## (101̄0) face of AlN with no preadsorbed species, etch step CH2F2(g) → CH2 (on 1 N) + 2 F (each on 1 Al), with the surface's Al-N formed, and Al-N parted (CH2F2 breaking its C-F bond), 0.93 nm² cell
r2SCAN+rVV10 results
remark: crowded by its periodic images; charges from the smooth valence density
partial charge (Bader) on the reacting aluminum at the transition state: 2.43 e
partial charge (Bader) on the reacting nitrogen at the transition state: -2.20 e
partial charge (Bader) on the reacting carbon at the transition state: 0.73 e
partial charge (Bader) on the reacting fluorine at the transition state: -0.78 e